First-principles data

At the r2SCAN+rVV10 level, RbAuScTe3 (P21/m) shows an occupation n_4p per Rb atom of 6.0, a normalized first moment of the occupied Rb 4p projected density of states about E_F of -11.23 eV, an occupation n_5d per Au atom of 9.7, a normalized first moment of the occupied Au 5d projected density of states about E_F of -4.03 eV, an occupation n_3d per Sc atom of 1.7 and a normalized first moment of the occupied Sc 3d projected density of states about E_F of -1.87 eV.
According to DFT (r2SCAN), MoCrCoIr (Pmmm) has an occupation n_4d per Mo atom of 5.3, a normalized first moment of the occupied Mo 4d projected density of states about E_F of -2.92 eV, an occupation n_3d per Cr atom of 5.0, a normalized first moment of the occupied Cr 3d projected density of states about E_F of -2.07 eV, an occupation n_3d per Co atom of 7.7 and a normalized first moment of the occupied Co 3d projected density of states about E_F of -2.21 eV.
According to r2SCAN+rVV10, PtTeICl (P21/m) has an occupation n_5p per I atom of 5.0, a mean energy of the filled iodine 5p states measured from the valence band edge of -3.56 eV, an occupation n_3p per Cl atom of 5.5 and a mean energy of the filled chlorine 3p states measured from the valence band edge of -2.53 eV.
At the DFT (r2SCAN) level, Y3Pd2Si4 (C2/m) shows an occupation n_4d per Y atom of 2.0, a normalized first moment of the occupied Y 4d projected density of states about E_F of -2.46 eV, an occupation n_4d per Pd atom of 9.3, a normalized first moment of the occupied Pd 4d projected density of states about E_F of -3.84 eV, an occupation n_3p per Si atom of 3.0 and a normalized first moment of the occupied Si 3p projected density of states about E_F of -3.08 eV.